Simulation summary

formula & symmetry & functional & result \\
\hline
orthorhombic Zr$_{2}$HfCN$_{2}$ & #71 & SevenNet-l3i5 (machine-learned potential) & lowest ω$_{opt}$(Γ) (< 0 if imaginary) 118.4 cm-1 \\
hexagonal La$_{2}$SSe$_{2}$ & #187 & PET-MAD-S 1.6 (machine-learned potential) & lowest ω$_{opt}$(Γ) (< 0 if imaginary) -67.00 cm-1 \\
orthorhombic MoW$_{2}$NbSi$_{8}$ & #65 & GGA-PBEsol & lowest ω$_{opt}$(Γ) (< 0 if imaginary) 111.6 cm-1 \\
monoclinic SnTaS$_{4}$ & #10 & PBE+D3(BJ) & lowest ω$_{opt}$(Γ) (< 0 if imaginary) 34.77 cm-1 \\
monoclinic AlIn$_{4}$Sb$_{5}$ & #8 & GGA-PBEsol & lowest ω$_{opt}$(Γ) (< 0 if imaginary) 36.45 cm-1 \\
hexagonal AlScY$_{2}$O$_{6}$ & #187 & GGA-PBEsol & lowest ω$_{opt}$(Γ) (< 0 if imaginary) 101.7 cm-1; orientationally averaged electronic relative permittivity ε$_{r}$,∞ 4.085; directionally averaged long-wavelength refractive index 2.021; birefringence (n$_{e}$ − n$_{o}$) -0.018 \\
MnZnTe2 & P-3m1 & MACE-MPA-0 (machine-learned potential) & lowest ω$_{opt}$(Γ) (< 0 if imaginary) 49.38 cm-1 \\
Ga2Al2GeO8 & C2/m & GGA-PBEsol & lowest ω$_{opt}$(Γ) (< 0 if imaginary) 112.7 cm-1 \\
TaWMoP3 & Amm2 & PET-OMat-S (machine-learned potential) & lowest ω$_{opt}$(Γ) (< 0 if imaginary) 81.96 cm-1 \\
tetragonal MoTiN & #109 & MACE-MPA-0 (machine-learned potential) & lowest ω$_{opt}$(Γ) (< 0 if imaginary) 125.8 cm-1 \\
rhombohedral C & #166 & DFT-LDA & lowest ω$_{opt}$(Γ) (< 0 if imaginary) 35.00 cm-1 \\
Cd2HgSTe2 & Imm2 & DFT-LDA & lowest ω$_{opt}$(Γ) (< 0 if imaginary) 22.05 cm-1 \\
hexagonal ZnMgSe$_{2}$ & #186 & GGA-PBE & lowest ω$_{opt}$(Γ) (< 0 if imaginary) 32.22 cm-1; orientationally averaged electronic relative permittivity ε$_{r}$,∞ 5.906 \\
orthorhombic WNbSi$_{4}$ & #65 & GGA-PBEsol & lowest ω$_{opt}$(Γ) (< 0 if imaginary) 164.6 cm-1 \\
monoclinic In$_{2}$Cu$_{3}$ScO$_{6}$ & #12 & MACE-MPA-0 (machine-learned potential) & lowest ω$_{opt}$(Γ) (< 0 if imaginary) 64.38 cm-1 \\
orthorhombic Al$_{3}$Ga$_{2}$AsSb$_{4}$ & #44 & PET-OMAD-S (machine-learned potential) & lowest ω$_{opt}$(Γ) (< 0 if imaginary) 45.60 cm-1 \\